Calculations on BiTeF (No. 186) (+2% equibiaxial strain in (0001), other strain components zero) with PBEsol yield a frequency of the lowest Γ-point optical mode (negative values denote imaginary frequencies) of 11.46 cm^-1, an average high-frequency dielectric constant of 9.324 and a long-wavelength index of refraction (isotropic average) of 3.054.